## YPd2Ge2 (space group I4/mmm)
vdW-DF-C09 results
remark: without LO-TO splitting
ω_max(Γ): 289 cm-1

## BaSrLa2Ag8 (space group Immm)
PBEsol results
remark: without LO-TO splitting
ω_max(Γ): 154 cm-1

## MgAgZn2 (space group P4/mmm)
r²SCAN results
remark: without LO-TO splitting
ω_max(Γ): 259 cm-1

## Nb2PdSi2 (space group Immm), +0.75% uniaxial strain along [100]
r²SCAN results
remark: without LO-TO splitting
ω_max(Γ): 484 cm-1

## Y3RuAl3Si2 (space group P-62m)
SevenNet-0 (machine-learned potential) results
remark: without LO-TO splitting
ω_max(Γ): 284 cm-1

## Pb2SnSSe2 (space group P-3m1)
r²SCAN results
remark: without LO-TO splitting
ω_max(Γ): 204 cm-1

## Cu2Co2PtNi (space group P4/mmm), +1% biaxial strain in the (001) plane, other dimensions held
SevenNet-l3i5 (machine-learned potential) results
remark: without LO-TO splitting
ω_max(Γ): 288 cm-1

## Cs2TiSe3 (space group Cmcm), -1% biaxial strain in the (010) plane
r²SCAN results
remark: without LO-TO splitting
ω_max(Γ): 353 cm-1